We ran HSE06-D3(BJ)//r2SCAN+rVV10 on the reaction O-H* + SiCl4 → O-SiCl3* + HCl on amorphous HfO2 with 6.7 OH/nm² (1.19 nm² periodic slab model) (remark: r2SCAN+rVV10 missed its lab check on barriers; a lower path may exist; an adduct forms first, over the path's highest saddle; one patch of a glass that a learned potential made; the saddle may be that of another motion) and found that its activation barrier from the adsorbed state is 0.78 eV, its transition-state energy (relative to the separated reactants, after an earlier step) is -0.88 eV and its transition-state energy of an earlier step on adsorption (relative to the separated reactants) is -0.26 eV.